Crystal; Case; Theory; Remark; Result
N on C's site with added H near the interface of nitrided SiO2 on the polar faces of 4H-SiC; 3.8 Å deep on the 4H-SiC side of interface 1, nitrided SiO2/Si-face 4H-SiC(0001); HSE06; "one site in one model; its depth differs with its charge; not checked against measurements"; E_b (positive = bound) vs. H_i at 4.9 Å depth in 4H-SiC, E_F = E_VBM of 4H-SiC 0.16 eV
orthorhombic Pca2_1 Hf0.5Zr0.5O2 doped with Si on 6.25% of the cation sites, with uncompensated vacancies on 1.56% of the O sites; stress-free, one Hf15Zr15Si2O63 SQS, homogeneous ferroelectric reversal, oxygen shifting across the cation planes via the Pbcm phase; r2SCAN+rVV10; -; "average volume per cation in the transition-state structure 32.74 Å^3; computed band-gap energy (at the transition state) 2.96 eV"